{"compound": "Pd2 Sr1 Zn2", "space_group": "No. 139", "method": "r2SCAN, from the Fermi surface", "direction-averaged plasma frequency [eV]": 4.30}